We ran SevenNet-0 (machine-learned potential) on B33 HfNi and found that its average volume per atom is 16 Å³ per atom.
We ran MACE-MPA-0+D3(BJ) (machine-learned potential) on HfSi2GeO8 (P-1) and found that its average volume per atom is 9 Å³ per atom.
We ran PET-MAD-S 1.6 (machine-learned potential) on zincblende BeS (F-43m) and found that its average volume per atom is 14 Å³ per atom.
We ran GFN1-xTB (tight binding) on AlGaPAs (I212121) and found that its average volume per atom is 22 Å³ per atom.
We ran SevenNet-l3i5 (machine-learned potential) on PtNi5 (Cmmm) and found that its average volume per atom is 12 Å³ per atom.
When Sc2Nb2AlGa3Sb4 (Cm) is calculated with PBEsol, the average volume per atom is 19 Å³ per atom.
We ran PBE on KFe2As2 (I4/mmm) and found that its average volume per atom is 20 Å³ per atom.
We ran r2SCAN on CsKTl2O2 (P-1) and found that its average volume per atom is 27 Å³ per atom.
When LaIn3 (R-3m) is calculated with r2SCAN, the average volume per atom is 27 Å³ per atom.
We ran SevenNet-0 (machine-learned potential) on TaNbN2 (Amm2) and found that its average volume per atom is 11 Å³ per atom.
We ran MACE-MPA-0 (machine-learned potential) on CsRbO2 (Imm2) and found that its average volume per atom is 26 Å³ per atom.
When Li2LuIn (Fm-3m) is calculated with PBE, the average volume per atom is 19 Å³ per atom.